{"formula": "CuNb2O6", "sg": "Pbcn", "xc": "r²SCAN+U", "compression modulus [GPa]": 142}
{"formula": "N5 W1 Y3", "sg": "No. 152", "xc": "r²SCAN", "E_f [eV/atom]": -1.4}